Calculations on a 2D sheet of SnSSe in C2/c, monoclinic (1 ML) with mBEEF (remark: doubtful: it includes the strain energy of another functional's geometry) yield a formation energy of -0.4 eV per atom. With DFT-PBEsol, we obtain for the (010) surface plane of Cu₂SiS₂Se in Imm2, orthorhombic (slab thickness = 11.0 Å) a surface energy of 0.4 J/m². Calculations on the (110) surface plane of CsPSSe₂ in Immm, orthorhombic (slab thickness = 17.0 Å) with r2SCAN+SOC (remark: doubtful: it includes the strain energy of another functional's geometry) yield a surface energy of 0.1 J/m². Calculations on Ta3S4 in P63/m with DFT (LDA) (remark: doubtful: it includes the strain energy of another functional's geometry) yield a formation energy of -1.2 eV per atom. With DFT-PBEsol, we obtain for the (010) surface of PtPd5Cu6 in Cmmm (6.3 Å film) a work function of 5.2 eV. With DFT-HSE06, we obtain for Zr₃NbCu₂ in P4/mmm, tetragonal a density of states within about 0.2 eV of the Fermi level of 1.035 states/eV per atom. With DFT-PBEsol, we obtain for the (100) surface plane of ordered In₀.₂Ga₀.₈Sb in Imm2, orthorhombic (slab thickness = 4.4 Å) a surface energy of 0.5 J/m². Calculations on MgVO₃ in Cmcm, orthorhombic with DFT-r2SCAN yield a calculated band gap of 1.8 eV.